First-principles data

At the LAK on r2SCAN geometries level, an O atom (bonded to 1 Ga and 2 Zn at 1.81 to 1.95 Å) in low-density a-InGaZnO4 model with ρ = 5.53 g·cm⁻³ (defect-free, quenched sample 7) (remark: such values missed their lab check; a learned potential made the glass) shows a quadrupole coupling C_Q of ¹⁷O of 3.11 MHz.